Q: What does r²SCAN+rVV10//rev-vdW-DF2 give for the reaction Hf(CH3)2Cp2* + H* → Hf(CH3)2(Cp)* + CpH* on Hf/N-terminated HfN(100) (remark: this method puts whole depositions too far uphill; an adsorbed state has a lower form, perhaps behind a barrier)?
A: The reaction energy relative to isolated adsorbed species, without coadsorbate interactions is -1.43 eV.

Task: estimate the r2SCAN meta-GGA result for a Ga atom (bonded to 4 O; 3.42 Å from the defect) at an O vacancy holding one H (charge -1; as H on metal; the missing O was bonded to 1 Ga and 2 Zn; nearest metals Zn at 1.5 Å, Zn at 2.1 Å, Ga at 2.7 Å, Ga at 2.9 Å and Ga at 3.4 Å) in gallium zinc oxide (amorphous, 1 Ga per 1 Zn) (remark: such values missed their lab check; a learned potential made the glass; metals trap two of the electrons).
Answer: NQCC C_Q for Ga-71 9.0 MHz and quadrupole asymmetry parameter η 0.17